DFT results

Ag2 P1 Rb1 Se4 (space group No. 121)
functional: r²SCAN+rVV10
hole mass (in the ab plane): 0.46 m_e
hole mass (along c): 0.60 m_e

Cl7 Li3 Pu1 (space group No. 8)
functional: r²SCAN+rVV10
hole mass (at 18° from the normal to the ab plane): 0.85 m_e
hole mass (along b): 2.7 m_e
hole mass (at 18° from a): 6.9 m_e

B1 Ba1 Bi1 Se4 (space group No. 12)
functional: r²SCAN+rVV10
hole mass (along b): 0.37 m_e
hole mass (at 6° from [10−1]): 0.65 m_e
hole mass (at 30° from the normal to the ab plane): 4.5 m_e

brannerite-type CdV2O6 (space group C2/m)
functional: r2SCAN
hole mass (at 12° from a): 0.90 m_e
hole mass (at 12° from the normal to the ab plane): 1.1 m_e
hole mass (along b): 4.2 m_e

Cl1 Si1 Te1 (space group No. 12)
functional: r²SCAN+rVV10
hole mass (at 9° from the normal to the bc plane): 0.62 m_e
hole mass (at 9° from c): 1.0 m_e
hole mass (along b): 2.3 m_e

Br1 Ce3 O4 (space group No. 63)
functional: r²SCAN+U
hole mass (along c): 13 m_e
hole mass (along a): 15 m_e

Bi1 Ce1 K2 S4 (space group No. 10)
functional: r²SCAN+rVV10
hole mass (along b): 20 m_e

Hf1 Na3 S8 Y3 (space group No. 166)
functional: r2SCAN
hole mass (in the ab plane): 0.73 m_e
hole mass (along c): 3.5 m_e

Na1 O6 Sr3 Ta1 (space group No. 167)
functional: r2SCAN
hole mass (in the ab plane): 4.5 m_e
hole mass (along c): 3.5 m_e

strontium sulfoapatite (Sr10(PO4)6S)
functional: r2SCAN
hole mass (in the ab plane): 12 m_e

Cs2 Ir1 O4 Pd1 (space group No. 38)
functional: r2SCAN
hole mass (along a): 1.1 m_e
hole mass (along b): 45 m_e

C12H14N6Ni (space group No. 2)
functional: r²SCAN+rVV10
hole mass (along b): 1.7 m_e
hole mass (at 2° from the normal to the bc plane): 24 m_e

CsGeBrF2 (space group P21/m)
functional: r²SCAN+rVV10
hole mass (along a): 0.53 m_e
hole mass (along b): 12 m_e
hole mass (normal to the ab plane): 29 m_e

Se3 Th1 Tl2 (space group No. 12)
functional: r²SCAN+rVV10
hole mass (at 9° from c): 0.61 m_e
hole mass (at 9° from the normal to the bc plane): 0.64 m_e
hole mass (along b): 0.69 m_e

Ba1 Be2 Cl8 Sr1 (space group No. 148)
functional: r²SCAN+rVV10
hole mass (in the ab plane): 5.3 m_e
hole mass (along c): 7.0 m_e

P2 S6 Zr1 (space group No. 84)
functional: r2SCAN
hole mass (in the ab plane): 1.9 m_e
hole mass (along c): 0.49 m_e

Ac1 Fr1 S2 (space group No. 166)
functional: r²SCAN+rVV10
hole mass (in the ab plane): 1.6 m_e
hole mass (along c): 1.7 m_e

Cd1 Cl8 Li2 Pu1 (space group No. 10)
functional: r²SCAN+rVV10
hole mass (at 4° from [101]): 0.91 m_e
hole mass (at 7° from [10−1]): 11 m_e
hole mass (along b): 11 m_e

CsMnCmSe3 (space group No. 63)
functional: r²SCAN+rVV10
hole mass (along a): 2.9 m_e
hole mass (along b): 3.9 m_e
hole mass (along c): 4.4 m_e

Na6 P1 Sb1 (space group No. 187)
functional: r²SCAN+rVV10
hole mass (in the ab plane): 0.91 m_e
hole mass (along c): 28 m_e

Cu1 O6 Ra2 W1 (space group No. 139)
functional: r2SCAN
hole mass (in the ab plane): 2.5 m_e
hole mass (along c): 2.9 m_e

C9H14CdN3NaO10 (space group No. 2)
functional: r²SCAN+rVV10
hole mass (at 17° from [111]): 12 m_e
hole mass (at 7° from [1−10]): 17 m_e

ZrTaVO6 (space group P42nm)
functional: r²SCAN+U
hole mass (in the ab plane): 13 m_e
hole mass (along c): 30 m_e

Ca10(PO4)6Se (space group P-3)
functional: r2SCAN
hole mass (in the ab plane): 11 m_e

F3 Sn1 (space group No. 15)
functional: r2SCAN
hole mass (at 13° from [10−1]): 2.7 m_e
hole mass (at 12° from [101]): 7.2 m_e
hole mass (along b): 8.6 m_e

rhodium oxyhydroxide (space group No. 31)
functional: r2SCAN
hole mass (along b): 1.6 m_e
hole mass (along c): 3.4 m_e
hole mass (along a): 3.9 m_e

I6 Mg2 Sr1 (space group No. 12)
functional: r²SCAN+rVV10
hole mass (at 15° from [10−1]): 0.54 m_e
hole mass (along b): 2.6 m_e
hole mass (at 24° from [101]): 4.2 m_e

H4 S5 Sr3 (space group No. 164)
functional: r²SCAN+rVV10
hole mass (in the ab plane): 1.1 m_e
hole mass (along c): 6.2 m_e

U3F12·H2O (space group No. 8)
functional: r²SCAN+U
hole mass (at 7° from the normal to the bc plane): 32 m_e

GdSiBO5 (space group P31)
functional: r2SCAN
hole mass (in the ab plane): 46 m_e
hole mass (along c): 0.96 m_e

tungsten nitride trichloride (space group No. 2)
functional: r²SCAN+rVV10
hole mass (at 5° from c): 1.1 m_e
hole mass (at 7° from b): 4.4 m_e
hole mass (at 6° from the normal to the bc plane): 32 m_e

Cu1 La1 S3 Sn1 (space group No. 11)
functional: r2SCAN
hole mass (at 20° from a): 3.3 m_e
hole mass (along b): 4.0 m_e
hole mass (at 20° from the normal to the ab plane): 8.8 m_e